[r2SCAN] ferroelectric orthorhombic hafnia, N atom occupying an O lattice site paired with a H interstitial (N_O–H_i), charge -2, at a 4-fold site of O, C1 symmetry, atom: the defect's H, with 3 Hf and 5 O as neighbours: single-atom (Einstein) wavenumber (stiffest axis, with all other atoms held) = 1539 cm-1, single-atom (Einstein) wavenumber (middle axis, with all other atoms held) = 1280 cm-1, single-atom (Einstein) wavenumber (softest axis, with all other atoms held) = 1059 cm-1
[RPBE at r2SCAN's lattice] 4H-SiC [P63mc], N on C's site next to a vacancy of Si, 4H polytype, charge -3, Cs symmetry, atom: the defect's N, with 3 Si as neighbours: single-atom (Einstein) wavenumber (stiffest axis, with all other atoms held) = 760 cm-1
[r2SCAN] alpha-quartz silica [P3221, No. 154], F atom occupying an O lattice site paired with a Mg atom occupying a Si lattice site (F_O–Mg_Si), charge -1, C1 symmetry, atom: the defect's F, with 1 Si and 1 Mg as neighbours: single-atom (Einstein) wavenumber (stiffest axis, with all other atoms held) = 674 cm-1, single-atom (Einstein) wavenumber (middle axis, with all other atoms held) = 281 cm-1, single-atom (Einstein) wavenumber (softest axis, with all other atoms held) = 227 cm-1
[r2SCAN] c-silicon, substitutional C impurity paired with a F interstitial (C_Si–F_i), charge +1, C1 but nearly Cs symmetry, atom: the defect's F, with 2 Si as neighbours: single-atom (Einstein) wavenumber (stiffest axis, with all other atoms held) = 524 cm-1, single-atom (Einstein) wavenumber (middle axis, with all other atoms held) = 182 cm-1, single-atom (Einstein) wavenumber (softest axis, with all other atoms held) = 143 cm-1
[r2SCAN] beta-Si3N4 [P63/m], N on Si's site, charge 0, C1 symmetry, atom: the defect's N, with 3 N as neighbours (remark: further local modes may be missing): single-atom (Einstein) wavenumber (stiffest axis, with all other atoms held) = 754 cm-1, single-atom (Einstein) wavenumber (middle axis, with all other atoms held) = 723 cm-1, single-atom (Einstein) wavenumber (softest axis, with all other atoms held) = 499 cm-1
[r2SCAN] sapphire (aluminum oxide), C atom occupying an O lattice site paired with a N atom occupying an O lattice site (C_O–N_O), charge -1, C1 symmetry, atom: the defect's N, with 3 Al and 1 C as neighbours: single-atom (Einstein) wavenumber (stiffest axis, with all other atoms held) = 783 cm-1, single-atom (Einstein) wavenumber (middle axis, with all other atoms held) = 682 cm-1, single-atom (Einstein) wavenumber (softest axis, with all other atoms held) = 392 cm-1
[r2SCAN] ordered Hf0.5Zr0.5O2 [Pc, No. 7], N interstitial (N_i), polar orthorhombic phase, Hf and Zr in alternate (001) planes, charge +3, C1 symmetry, atom: the defect's N, with 3 O, 2 Hf and 1 Zr as neighbours: single-atom (Einstein) wavenumber (stiffest axis, with all other atoms held) = 922 cm-1, single-atom (Einstein) wavenumber (middle axis, with all other atoms held) = 673 cm-1, single-atom (Einstein) wavenumber (softest axis, with all other atoms held) = 629 cm-1